{"formula": "vacuum-separated Hf0.5Zr0.5O2 (110) slab containing 6 cation planes and constructed from the tetragonal structure (space group P42/nmc)", "case": "Miller indices referred to a 3.6 × 3.6 × 5.2 Å cell, alternating Hf and Zr planes, 2 HCl adsorbed per 26 Å² cell on each surface", "xc": "one-shot HSE06 on r²SCAN+rVV10 orbitals and geometries", "remark": "not checked against measurements; the bare film is only metastable; it may have no barrier to the lower form; only metastable", "integral adsorption energy per HCl, starting from the uncovered film (negative for exothermic uptake) [eV]": -1.409}